Calculated properties

## a-SiO$_{2}$ (4.1 OH/nm²), reaction [C5H7O2]* + MoF6 → F* + [C5H7O2]MoF5* at a full inhibitor layer of acetylacetone (enol) (bound by Hacac → C5H7O2* + H*; 0.7 per nm²), cell footprint 1.45 nm²
optB88-vdW//r2SCAN+rVV10 results
remark: not checked against measurements; an unconfirmed saddle; one patch of a glass that a learned potential made; the slab has a lower form
apparent activation energy relative to the separated reactants: 0.24 eV
activation energy from the adsorbed state: 1.08 eV